{"compound": "AgAsOF₄", "space_group": "P2₁/c", "method": "r2SCAN", "electron effective mass [m₀]": 0.51}
{"compound": "K3Ag2PdF9", "space_group": "P-3m1", "method": "r2SCAN", "electron effective mass [m₀]": 0.72}